DFT results

Task: estimate the DD-RSH-CAM result for the point defect As(i) in In1 N1.
Answer: As–N nearest-neighbour bond length for charge +3 1.87 angstrom

Q: What does r²SCAN give for the point defect As(i) in Al7 B1 N8 (Cm) (atomically ordered alloy)?
A: The As–N nearest-neighbour bond length for charge +3 is 1.82 angstrom, the As–N nearest-neighbour bond length for charge +2 is 1.90 angstrom, the As–B nearest-neighbour bond length for charge +1 is 1.94 angstrom, the As–B nearest-neighbour bond length for charge 0 is 1.88 angstrom, the As–B nearest-neighbour bond length for charge -1 is 1.90 angstrom and the As–B nearest-neighbour bond length for charge -2 is 1.84 angstrom.